First-principles data

Q: What does r2SCAN meta-GGA give for B2 CuBe?
A: The formation energy is -0.1 eV per atom.

Task: estimate the r²SCAN+rVV10 result for the Mg2ZnS3 (1 0 1) surface in Cc.
Answer: surface energy γ 0.7 J/m2

Task: estimate the r2SCAN meta-GGA result for Pd5Zn2P in Pbam.
Answer: bulk elastic modulus 152 GPa

Q: What does G₀W₀@r²SCAN give for lutetium pyrogermanate (Lu2Ge2O7) in C2/m (start: r²SCAN)?
A: The minimum direct band gap Eg (G0W0 on r2SCAN) is 6.66 eV and the minimum direct gap minus fundamental gap from G0W0 on top of r2SCAN is 0.04 eV.